Simulation summary

## wurtzite aluminium nitride, defect pair of a substitutional Ga impurity at the Al site and a substitutional Mg impurity at the Al site (GaAl–MgAl), charge 0, spin 1/2, about Cs symmetry, nucleus: Al with 4 N at 1.88 to 1.89 Å, 2.89 Å from the atom with the most spin
PBEsol on HSE06 geometries results
²⁷Al quadrupolar coupling constant: 1.61 MHz
net unpaired spin inside the atomic Voronoi polyhedron: -0.002 electrons